Simulation summary

Task: estimate the r²SCAN+rVV10 with HSE06 band edges result for the Pnma CaZrO<sub>3</sub>(010)/Pnnm FeP<sub>2</sub>(101) heterointerface.
Answer: valence band lineup (CaZrO<sub>3</sub> measured from FeP<sub>2</sub>) -2.58 eV and conduction band lineup (CaZrO<sub>3</sub> measured from FeP<sub>2</sub>) 1.44 eV

Q: What does r2SCAN meta-GGA give for hexagonal Ta<sub>3</sub>Zr<sub>2</sub>Si (#194)?
A: The heat of formation is -0.21 eV per atom.

Q: What does r²SCAN+rVV10 give for R-3c Ni<sub>3</sub>C(01-12) deposited on Fm-3m SrS(100)?
A: The shortest interatomic distance across the interface is 2.26 Å and the dipole potential step across the interface is 1.96 eV.

Q: What does r²SCAN+rVV10 with HSE06 band edges give for Pbam Y4C5(100) on R-3m Cs2O(0001) (remark: this method failed a lab check: a barrier's change between two metals on one substrate)?
A: The barrier height Φ<sub>Bn</sub> is 1.67 eV and the barrier height Φ<sub>Bp</sub> is 0.596 eV.

Q: What does r²SCAN+rVV10 give for monolayer MoSe2 on ZrC(100)?
A: The unrelaxed work of adhesion is 0.574 J m⁻², the out-of-plane spacing between the 2D layer and the electrode is 3.14 Å, the contact work function is 4.01 eV and the VL shift on addition of the two-dimensional layer is 0.152 eV.

Q: What does HSE06 + SOC give for the In<sub>0.6875</sub>Ga<sub>0.3125</sub>As<sub>0.8125</sub>P<sub>0.1875</sub>/In<sub>0.0625</sub>Al<sub>0.9375</sub>As heterojunction, coherently strained to (110)-oriented InP?
A: The conduction band lineup (In<sub>0.0625</sub>Al<sub>0.9375</sub>As measured from In<sub>0.6875</sub>Ga<sub>0.3125</sub>As<sub>0.8125</sub>P<sub>0.1875</sub>) is 0.789 eV, the valence band lineup (In<sub>0.6875</sub>Ga<sub>0.3125</sub>As<sub>0.8125</sub>P<sub>0.1875</sub> measured from In<sub>0.0625</sub>Al<sub>0.9375</sub>As) is 0.334 eV, the theoretical bandgap of In<sub>0.6875</sub>Ga<sub>0.3125</sub>As<sub>0.8125</sub>P<sub>0.1875</sub> is 0.674 eV and the theoretical bandgap of In<sub>0.0625</sub>Al<sub>0.9375</sub>As is 1.80 eV.

Q: What does r²SCAN+rVV10 give for Fm-3m CaF<sub>2</sub>(111) deposited on C2/c BiO<sub>2</sub>(111)?
A: The work of separation (WoS) is 1.10 J m⁻², the shortest interatomic distance across the interface is 2.30 Å and the dipole potential step across the interface is -0.820 eV.

Task: estimate the r²SCAN+rVV10 result for Pnma YScO3(100) on P-4m2 Ga2AsP(112) [zincblende (110)].
Answer: work of separation (WoS) 1.37 J m⁻², shortest interatomic distance across the interface 1.92 Å and dipole potential step across the interface -1.34 eV

Task: estimate the r²SCAN+rVV10 result for P6<sub>3</sub>/mmc Ti(10-10) deposited on P2<sub>1</sub>2<sub>1</sub>2<sub>1</sub> Ag<sub>2</sub>SiO<sub>3</sub>(011) (remark: this method failed a lab check: work of separation).
Answer: work of separation (WoS) 3.59 J m⁻²

Q: What does r²SCAN+rVV10 give for P-3m1 HfS<sub>2</sub>(0001) deposited on P-4m2 HgCdTe<sub>2</sub>(100) [zincblende (110)]?
A: The work of separation (WoS) is 0.199 J m⁻², the shortest interatomic distance across the interface is 3.54 Å and the dipole potential step across the interface is 0.178 eV.

Task: estimate the r²SCAN+rVV10 result for P4<sub>2</sub>/nmc ZrO<sub>2</sub>(100) deposited on Fd-3m Si(100).
Answer: work of separation (WoS) 1.53 J m⁻², shortest interatomic distance across the interface 1.70 Å and dipole potential step across the interface -1.87 eV

Task: estimate the HSE06 + SOC result for In0.4375Al0.5625P/ZnSe on Ge(110) (remark: this method failed a lab check: barrier for electrons).
Answer: conduction band lineup (ZnSe measured from In<sub>0.4375</sub>Al<sub>0.5625</sub>P) -0.0845 eV